Computed values

According to HSE06, substitutional N at the O site in amorphous InGaZnO4 quenched at 3 K/ps (at an O site originally bonded to In at 2.06 Å, In at 2.09 Å, In at 2.10 Å) (remark: a learned potential made the glass; not checked against measurements, and a related check on crystals missed; a single hole may be bound too weakly; one site in one model) has an effective correlation energy U of 0.79 eV.
According to r2SCAN+rVV10, the reaction [C2F3O2]* + Ru(tmm)(CO)3 → [C2F3O2]Ru(tmm)(CO)2* + CO (Ru(tmm)(CO)3 = tricarbonyl(trimethylenemethane)ruthenium) at a full inhibitor layer of CF3COOH (bound by CF3COOH + OH* → C2O2F3* + H2O; 3.4 per nm²), less one molecule per cell, on amorphous SiO2 with 4.1 OH per nm² (1.45 nm² cell) (remark: not checked against measurements; one patch of a glass that a learned potential made; the slab has a lower form) has a reaction energy (from the separated reactants to the adsorbed products) of 1.07 eV and a reaction energy (from the separated reactants to the separated products) of 1.25 eV.